Compound  Symmetry  System  Functional  Remark  Result
elementary step HCOOH* → COOH* + H* on PF$_{3}$-covered Ir(111) with 2.9 preadsorbed PF$_{3}$ per nm²  -  lateral cell area: 1.03 nm²  rev-vdW-DF2  -  C-H distance in the transition state (breaking bond) 1.19 Å; magnitude of the transition state's imaginary frequency (rigid slab) 353 cm-1; net Bader charge on the adsorbate in the transition state -0.20 e; zero-point correction to the forward barrier -0.08 eV
substitutional Ga on an Al site near the amorphous Al$_{2}$O$_{3}$/amorphous InGaZn$_{4}$O$_{7}$ interface  -  a-Al$_{2}$O$_{3}$ side, 1.0 Å from interface 2, site with 5 O nearest neighbors  r2SCAN  one site in one model; shallow levels aren't counted  stable charge across the gap of amorphous InGaZn4O7 0.00 e
Ru growth on Ru(10$\bar{1}$5) by thermal ALD with alternating pulses of Ru(DMPD)2 and O$_{3}$  -  doses: 10 Pa for 2 s then 100 Pa for 10 s, with 5 s purges, dmpd: 2,4-dimethylpentadienyl  a mean-field microkinetic model on optB88-vdW//rev-vdW-DF2 (worse than guessing on published processes)  this model missed its lab check; every site acts as a step edge in the model; the precursor already loosens a ligand as it lands; the model has no sink for the precursor's carbon, so any that stays limits growth; saturation is unsure, as dense layers rebuild the surface; self-limited growth, with solid RuO2 favoured  net Ru growth per cycle (200 °C) 1.4 atoms/nm²
gaseous IrH(PF3)  -  name: hydrido(trifluorophosphine)iridium  G0W0@ωB97X-D3(BJ)//ωB97X-D3(BJ)  not checked against measurements  binding energy of occupied level 7 (counted from the highest, with levels of like energy grouped) 15.6 eV; binding energy of occupied level 8 (counted from the highest, with levels of like energy grouped) 16.1 eV; binding energy of occupied level 9 (counted from the highest, with levels of like energy grouped) 17.2 eV; binding energy of occupied level 10 (counted from the highest, with levels of like energy grouped) 18.6 eV; binding energy of occupied level 11 (counted from the highest, with levels of like energy grouped) 19.2 eV; binding energy of occupied level 12 (counted from the highest, with levels of like energy grouped) 22.4 eV
Si  -  defect pair of the C interstitial and a Sb substitutional ($\mathrm{C_{i}}$–$\mathrm{Sb_{Si}}$), total spin moment of 1 μB in the 0 charge state and 0 μB in the -1 charge state  r2SCAN  one charge would lose its carrier to a band; such energies were too low in their lab check  vertical photoionization energy (electron release from charge -1) 0.13 eV; vertical emission energy if radiative (hole capture at charge -1) 0.64 eV
amorphous InGaZnO$_{4}$ with a surface OH density of 6.9 nm⁻²  -  band of the symmetric Al-C stretch of CH3 bonded to Al (mixed with the rock of CH3 bonded to Al; one mode per cell) at the reacting site after the step O-H* + AlMe3 → O-AlMe2* + CH4, A$_{cell}$ = 1.2 nm²  r2SCAN+rVV10  not checked against measurements; one small patch, and a learned potential made the glass; the product may have lower forms  infrared intensity (per cell, field normal to the surface) 1.2 km/mol
polar orthorhombic (Pca21) ZrO2 with Mg on 3.12% of the cation sites, compensating vacancies on 1.56% of the O sites and uncompensated vacancies on 3.12% of the O sites  -  stress-free, one quasi-random Zr31MgO61 cell, single domain, axis 1 the long one and 3 along the polarization as counted from fluorite  HSE06  not checked against measurements; functionals disagree widely  piezoelectric constant e33 -1.08 C/m²
anatase O$_{2}$Ti  I4$_{1}$/amd  vanadium-for-Ti substitution, total spin moment of 1 μB in the 0 charge state and 2 μB in the -1 charge state  DD-r2SCAN  such barriers missed their lab check, and real ones can be far lower  classical capture barrier from the configuration-coordinate curves (electron capture at charge 0) 0.00 eV; Marcus capture barrier (electron capture at charge 0) 0.00 eV
zircon-type HfO$_{4}$Si  -  defect pair of a Ti-for-Hf substitution and a Si-on-Hf antisite defect ($\mathrm{Ti_{Hf}}$–$\mathrm{Si_{Hf}}$), charge -1, spin 1/2, about Cs symmetry, nucleus: Si with 5 O at 1.69 to 1.94 Å and 1 Si at 2.55 Å, part of the defect, 3.31 Å from the atom with the most spin  HSE06  the isotropic part lacks core polarization  isotropic ²⁹Si hyperfine coupling a -3.77 MHz; axial ²⁹Si hyperfine coupling b (A∥ = a + 2b) -0.76 MHz
hydroxylated wurtzite ZnO(0001) surface with 5.6 OH per nm² in bridge sites  -  I atom (in I3Sn; bonded to Sn) of the adsorbed product of the step O-H* + SnI4 → O-SnI3* + HI, adsorption density 0.92 nm⁻²  PBEsol ΔSCF on r2SCAN+rVV10 geometries  its lab check passed, but had no case like this; the slab has an unscreened polarization field; the slab's own field lowers the top's lines by roughly 0.2 eV against the substrate's; the product may have lower forms; less sure, as electrons probably drifted into a level that the hole pulls down  core-level I 3d5/2 binding energy (from the vacuum level of the adsorbate-free surface, calibrated to one measured line) 623.34 eV
Si0.5Ge0.5(100)-(2×1), with one Cl on each dimer atom  -  surface Ge atom (bonded to 3 Si, and to C of the adsorbate; 1.9 Å below the adsorbate-free surface's top heavy atom) beside reacted GaEt3 (split into C4H10ClGa (with Cl from the slab, on Cl) and C2H5 (on Ge)), coverage 0.82 per nm²  HSE06 ΔSCF on r2SCAN+rVV10 geometries  its lab check passed, but had no case like this; one random arrangement of the alloy; a 3p hole stands in for the 3d one; other products may be lower  core-level Ge 3d5/2 binding energy (from the vacuum level of the adsorbate-free surface, calibrated to one measured line) 35.14 eV; core-level Ge 3d5/2 binding-energy shift (relative to the substrate's own line) 0.02 eV
clean ($\bar{1}$11) face of HfO$_{2}$ in the monoclinic phase  -  N atom (bonded to 2 N, and to Hf of the surface) of intact adsorbed benzotriazole, adsorption density 0.76 nm⁻²  PBEsol ΔSCF on r2SCAN+rVV10 geometries  its lab check passed, but had no case like this; at best metastable, as a reacted form is lower; less sure, as electrons probably drifted into a level that the hole pulls down  core-level N 1s binding energy (from the vacuum level of the adsorbate-free surface, calibrated to one measured line) 407.08 eV
a-InGaO (In:Ga = 2:1)  -  O atom (bonded to 3 In and 1 Ga; 3.91 Å from the defect) at an O vacancy (charge 0; the missing O was bonded to 2 In and 1 Ga; nearest metals Ga at 1.7 Å, In at 1.9 Å, In at 2.4 Å, In at 3.0 Å and Ga at 3.1 Å)  r2SCAN  such values missed their lab check; a learned potential made the glass  quadrupole coupling C_Q of ¹⁷O 1.71 MHz; field-gradient asymmetry η 0.67
capacitor at V = 0 (film: wurtzite Al$_{0.86}$B$_{0.14}$N (0001), both electrodes: NbN (111) with Nb termination)  -  8-cation-layer film, minority cations ordered in zigzag chains, rocksalt NbN electrodes strained to the film lattice, monodomain  HSE06 band edges on the r2SCAN+rVV10 line-up  this method missed its lab check; an electrode reconstructed; an interface reacted  electron barrier (interface that the polarization points away from) 2.14 eV; electron barrier (interface that the polarization points toward) 2.58 eV; hole barrier (interface that the polarization points away from) 3.75 eV; hole barrier (interface that the polarization points toward) 3.31 eV
Cu(dmap)2 adsorbed on Al-terminated θ-CuAl2(001) precovered with 16.4 H per nm²  -  1.83 nm² cell, dmap: 1-dimethylamino-2-propoxide  optB88-vdW//rev-vdW-DF2  the same calculation in rev-vdW-DF2 missed its lab check on clean surfaces; the surface itself rearranges; a bond is so stretched that an adsorbate may be little more than its pieces; the layer rearranges into a higher form than its reference, and a lower one may exist; an adsorbed state may be short-lived; it may split as it lands; may include a further rebuilding of the surface  adsorption energy (negative if bound) -3.70 eV; change in adsorption energy from the clean surface (positive if weaker) 1.32 eV
H$_{2}$ adsorbed on a Rh(111) slab already carrying 2.5 Me-amd per nm²  -  1.57 nm² cell, Me-amd: N,N'-dimethylacetamidinate  r2SCAN+rVV10//rev-vdW-DF2  the same calculation in rev-vdW-DF2 missed its lab check on clean surfaces; it may split as it lands; the slab's lower magnetic state isn't used; the clean surface's cell may differ in width  change in adsorption energy from the clean surface (positive if weaker) 0.12 eV
Gd in place of Al at the 180° domain wall on (10-10) in wurtzite AlN  -  the zigzag inversion boundary IDB*, charge 0, one defect per 185 Å² of wall  LDA on r2SCAN+rVV10 geometries  not checked against measurements  binding energy to the wall (positive if they attract) 0.055 eV; size of its energy difference between the two domains 0.000 eV
wet-etch step in which H$_{3}$PO$_{4}$ in water breaks the W-O bond of the WO$_{3}$ cluster model WO$_{2}$(OH)-OWO$_{2}$OH  -  extra explicit waters: 4, etchant: 1 M, path: new group binds to the metal first  r2SCAN-D4/SMD//B3LYP-D4  this method missed its lab check; includes the metal's uptake of water; the metal may hold too few waters; forms with a further bridge, which can be much lower, were left out  Gibbs energy of the reactant complex relative to the separated reactants (25 °C) -60.3 kJ/mol; Gibbs energy of the first intermediate relative to the separated reactants (with the bond whole and a new group other than water on the metal, 25 °C) -26.1 kJ/mol; Gibbs energy of the second transition state relative to the separated reactants (H transfer, 25 °C) -26.7 kJ/mol; Gibbs energy of the second intermediate relative to the separated reactants (with the bond whole and a new group other than water on the metal, 25 °C) -49.5 kJ/mol; Gibbs energy of the third transition state relative to the separated reactants (H transfer, 25 °C) -29.3 kJ/mol; Gibbs energy of the third intermediate relative to the separated reactants (with the bond whole and a new group other than water on the metal, 25 °C) -40.0 kJ/mol
AlN  -  defect pair of a vacant Al site and a Zn-for-Al substitution ($\mathrm{Va_{Al}}$–$\mathrm{Zn_{Al}}$), energetically preferred configuration in each charge state  DD-r2SCAN  the spin is unsure; not checked against measurements  lowest principal value of the elastic dipole (positive if it expands the crystal) (charge -1, Fermi level at the valence band top) 5.1 eV; middle principal value of the elastic dipole (positive if it expands the crystal) (charge -1, Fermi level at the valence band top) 14.7 eV; highest principal value of the elastic dipole (positive if it expands the crystal) (charge -1, Fermi level at the valence band top) 15.3 eV
rutile GeO2 (P42/mnm) with F on 3.12% of the O sites (2.2×10²¹ cm⁻³)  -  periodic array of neutral dopants, at the undoped r2SCAN lattice, no spin-orbit coupling  r2SCAN  not checked against measurements  Fermi level above the conduction band edge 1.540 eV
LiNbO3-type LiO$_{3}$Ta  -  Au-for-Li substitution ($\mathrm{Au_{Li}}$)  r2SCAN with HSE06 band edges  -  zero phonon line (electron capture at charge +2) 3.10 eV; relaxation energy (electron capture at charge +2) 1.22 eV; mean phonon energy (electron capture at charge +2) 57 meV; classical barrier to nonradiative capture (electron capture at charge +2) 0.73 eV; emission width at 300 K (electron capture at charge +2) 0.69 eV
Ge–Se bond scission in GeH$_{2}$(OH)-SeGeH$_{3}$, a molecular model of GeSe, via acidic hydrolysis with H$_{3}$O⁺ in water  -  associative attack at 1 molar etchant, with 3 more water molecules included explicitly  PBE0-D3(BJ)/SMD//B3LYP-D4  this method missed its lab check; the change with temperature is unreliable; probably too high, as the hydronium must stay beside the bond  log10 of the Eyring rate per bond in s⁻¹ (80 °C, 1 mol/L of etchant) -3.7; log10 of the Eyring rate per bond in s⁻¹ (160 °C, 1 mol/L of etchant) -2.4
bare Cu(111)  -  reaction CoCp(CO)2 → Co(C5H5)(CO)* + CO* (dissociative adsorption), 0.88 nm² cell  rev-vdW-DF2//r2SCAN+rVV10  not checked against measurements; a structure isn't fully relaxed  adsorption energy before reaction (negative if bound) -0.89 eV; reaction energy (from the separated reactants to the product) -1.06 eV
HfZrO4  Pc  F on O's site next to N on O's site, polar orthorhombic phase, Hf and Zr in alternate (001) planes, charge -1, spin 1/2, on the O site with 1 Hf and 2 Zr at a mean 2.11 Å and the O site with 2 Hf and 2 Zr at a mean 2.19 Å, about C1 symmetry, nucleus: O with 2 Hf at 2.13 to 2.18 Å and 2 Zr at 2.14 to 2.18 Å, 2.18 Å from the atom with the most spin  HSE06  -  principal ¹⁷O hyperfine value (smallest in size) 3.83 MHz; principal ¹⁷O hyperfine value (middle in size) 5.17 MHz; principal ¹⁷O hyperfine value (largest in size) -15.2 MHz; core-polarization part of the isotropic ¹⁷O hyperfine coupling 3.70 MHz